compound; case; method; zero-point energy [eV]
gaseous SiF2(OEt)⁻; singlet, anion of: ethoxodifluorosilicon; ωB97X-D3(BJ); 2.051